Computed values

amorphous W80Si20 was studied in r2SCAN (remark: a learned potential made the glass), where its density equals 16.25 g/cm³, its mean coordination equals 12.4, its mean bond length equals 2.821 Å and its formation energy equals 0.229 eV/atom.

Within r2SCAN+rVV10, amorphous Ge30Sb16Se54 (remark: a learned potential made the glass) is found to have a density of 4.893 g/cm³, a Young's modulus of 24.5 GPa, a mean coordination of 2.79, a mean bond length of 2.522 Å and a formation energy of -0.143 eV/atom.

a-In0.5Hf0.26Zr0.24O1.75 was studied in r2SCAN+rVV10 (remark: a learned potential made the glass), where its density equals 7.208 g/cm³, its Young's modulus equals 119 GPa, its mean coordination of the cations equals 6.00, its mean bond length equals 2.136 Å and its formation energy equals -2.80 eV/atom.

Within r2SCAN+rVV10, amorphous Ta64Ti31Hf5 oxide (remark: a learned potential made the glass) is found to have a density of 6.618 g/cm³, a Young's modulus of 93.5 GPa, a mean coordination of the cations of 5.58, a mean bond length of 1.952 Å and a formation energy of -3.13 eV/atom.

Within r2SCAN, Ni0.54Ta0.19Cu0.1Si0.17 metallic glass (remark: a learned potential made the glass) is found to have a density of 10.45 g/cm³, a mean coordination of 12.2, a mean bond length of 2.581 Å and a formation energy of -0.262 eV/atom.

a-Al0.68Si0.32O1.66 was studied in a learned potential, where its density equals 2.676 g/cm³, its number density equals 79.55 atoms/nm³ and its mean coordination of the cations equals 4.282.

amorphous silicon strontium oxynitride (Sr/(Si+Sr) = 0.11, N/(N+O) = 0.33) was studied in r2SCAN+rVV10 (remark: a learned potential made the glass), where its density equals 2.736 g/cm³, its Young's modulus equals 98.7 GPa, its mean coordination of the cations equals 4.25, its mean bond length equals 1.843 Å and its formation energy equals -2.31 eV/atom.

amorphous In81Zn19 oxide was studied in r2SCAN+rVV10 (remark: a learned potential made the glass), where its density equals 6.741 g/cm³, its Young's modulus equals 111 GPa, its mean coordination of the cations equals 5.39, its mean bond length equals 2.139 Å and its formation energy equals -1.74 eV/atom.

Within r2SCAN+rVV10, a-Se-As-Ge-Te (14 at.% As, 14 at.% Ge and 14 at.% Te, balance Se) (remark: a learned potential made the glass) is found to have a density of 4.494 g/cm³, a Young's modulus of 14.9 GPa, a mean coordination of 2.44, a mean bond length of 2.444 Å and a formation energy of -0.0793 eV/atom.

a-Zn0.36Ga0.25Si0.25In0.14O1.45 was studied in r2SCAN+rVV10 (remark: a learned potential made the glass), where its density equals 4.765 g/cm³, its Young's modulus equals 90.4 GPa, its mean coordination of the cations equals 4.47, its mean bond length equals 1.914 Å and its formation energy equals -2.12 eV/atom.

amorphous Ti91Al9 oxide was studied in r2SCAN+rVV10 (remark: a learned potential made the glass), where its density equals 3.930 g/cm³, its Young's modulus equals 133 GPa, its mean coordination of the cations equals 5.67, its mean bond length equals 1.937 Å and its formation energy equals -3.28 eV/atom.

amorphous zirconium oxynitride (N/(N+O) = 0.5) was studied in r2SCAN+rVV10 (remark: a learned potential made the glass), where its density equals 5.565 g/cm³, its Young's modulus equals 148 GPa, its mean coordination of the cations equals 5.88, its mean bond length equals 2.159 Å and its formation energy equals -2.61 eV/atom.

Within r2SCAN+rVV10, a-Sn0.73Si0.14In0.13O1.94 (remark: a learned potential made the glass) is found to have a density of 6.048 g/cm³, a Young's modulus of 111 GPa, a mean coordination of the cations of 5.62, a mean bond length of 2.036 Å and a formation energy of -1.90 eV/atom.

a-Hf0.69Sc0.16Ti0.15O1.92 was studied in r2SCAN+rVV10 (remark: a learned potential made the glass), where its density equals 7.827 g/cm³, its Young's modulus equals 135 GPa, its mean coordination of the cations equals 6.22, its mean bond length equals 2.082 Å and its formation energy equals -3.68 eV/atom.

Within r2SCAN+rVV10, a-Bi0.5Zr0.5O1.75 (remark: a learned potential made the glass) is found to have a density of 7.078 g/cm³, a Young's modulus of 79.4 GPa, a mean coordination of the cations of 5.80, a mean bond length of 2.197 Å and a formation energy of -2.57 eV/atom.

amorphous As40Ge29Te31 was studied in r2SCAN+rVV10 (remark: a learned potential made the glass), where its density equals 5.224 g/cm³, its Young's modulus equals 30.7 GPa, its mean coordination equals 3.00, its mean bond length equals 2.559 Å and its formation energy equals 0.0873 eV/atom.

Within a learned potential, a-Ga0.13Ge0.18Te0.552Se0.138 is found to have a density of 5.140 g/cm³, a number density of 29.91 atoms/nm³ and a mean coordination of 2.783.

Within r2SCAN+rVV10, amorphous silicon calcium oxynitride (Ca/(Si+Ca) = 0.49, N/(N+O) = 0.33) (remark: a learned potential made the glass) is found to have a density of 2.908 g/cm³, a Young's modulus of 103 GPa, a mean coordination of the cations of 5.01, a mean bond length of 2.116 Å and a formation energy of -2.56 eV/atom.

amorphous silicon boron oxynitride (B/(Si+B) = 0.47, N/(N+O) = 0.25) was studied in r2SCAN+rVV10 (remark: a learned potential made the glass), where its density equals 2.215 g/cm³, its Young's modulus equals 75.8 GPa, its mean coordination of the cations equals 3.48, its mean bond length equals 1.552 Å and its formation energy equals -2.25 eV/atom.

a-Sn0.68Al0.23Zn0.09O1.8 was studied in r2SCAN+rVV10 (remark: a learned potential made the glass), where its density equals 5.997 g/cm³, its Young's modulus equals 137 GPa, its mean coordination of the cations equals 5.60, its mean bond length equals 2.017 Å and its formation energy equals -2.03 eV/atom.

amorphous Si57B43 oxynitride with 34% N was studied in r2SCAN+rVV10 (remark: a learned potential made the glass), where its density equals 2.283 g/cm³, its Young's modulus equals 93.7 GPa, its mean coordination of the cations equals 3.53, its mean bond length equals 1.575 Å and its formation energy equals -2.08 eV/atom.

Within r2SCAN, Zr0.79Ti0.13Si0.08 metallic glass (remark: a learned potential made the glass) is found to have a density of 6.153 g/cm³, a mean coordination of 12.1, a mean bond length of 3.131 Å and a formation energy of -0.0405 eV/atom.

amorphous Si65Y21Ca14 oxynitride with 32% N was studied in r2SCAN+rVV10 (remark: a learned potential made the glass), where its density equals 3.335 g/cm³, its Young's modulus equals 103 GPa, its mean coordination of the cations equals 4.78, its mean bond length equals 2.004 Å and its formation energy equals -2.59 eV/atom.

amorphous Fe37B27Co26W10 was studied in r2SCAN (remark: a learned potential made the glass), where its density equals 9.308 g/cm³, its mean coordination equals 12.0, its mean bond length equals 2.440 Å and its formation energy equals 0.0347 eV/atom.

amorphous lanthanum hafnium oxynitride (Hf/(La+Hf) = 0.15, N/(N+O) = 0.09) was studied in r2SCAN+rVV10 (remark: a learned potential made the glass), where its density equals 6.612 g/cm³, its Young's modulus equals 78.2 GPa, its mean coordination of the cations equals 6.10, its mean bond length equals 2.404 Å and its formation energy equals -3.46 eV/atom.

a-Si0.73Al0.15Na0.12O1.75 was studied in r2SCAN+rVV10 (remark: a learned potential made the glass), where its density equals 2.242 g/cm³, its Young's modulus equals 63.8 GPa, its mean coordination of the cations equals 4.16, its mean bond length equals 1.776 Å and its formation energy equals -2.97 eV/atom.

Zr0.52Co0.27Ti0.21 metallic glass was studied in r2SCAN (remark: a learned potential made the glass), where its density equals 6.683 g/cm³, its mean coordination equals 12.4, its mean bond length equals 2.962 Å and its formation energy equals -0.0414 eV/atom.

a-Si0.66Ta0.27Ti0.07O2.13 was studied in a learned potential, where its density equals 3.536 g/cm³, its number density equals 63.69 atoms/nm³ and its mean coordination of the cations equals 4.35.

a-Al0.59Si0.22Zr0.19O1.7 was studied in r2SCAN+rVV10 (remark: a learned potential made the glass), where its density equals 3.432 g/cm³, its Young's modulus equals 123 GPa, its mean coordination of the cations equals 4.78, its mean bond length equals 1.862 Å and its formation energy equals -3.21 eV/atom.

Within r2SCAN+rVV10, a-Hf0.58Ti0.36Si0.06O2 (remark: a learned potential made the glass) is found to have a density of 7.235 g/cm³, a Young's modulus of 137 GPa, a mean coordination of the cations of 6.09, a mean bond length of 2.039 Å and a formation energy of -3.53 eV/atom.

amorphous La75Mg25 oxide was studied in r2SCAN+rVV10 (remark: a learned potential made the glass), where its density equals 5.685 g/cm³, its Young's modulus equals 80.3 GPa, its mean coordination of the cations equals 5.77, its mean bond length equals 2.366 Å and its formation energy equals -3.45 eV/atom.

amorphous Ni63Y24Ta13 was studied in r2SCAN (remark: a learned potential made the glass), where its density equals 8.559 g/cm³, its mean bond length equals 2.786 Å and its formation energy equals -0.217 eV/atom.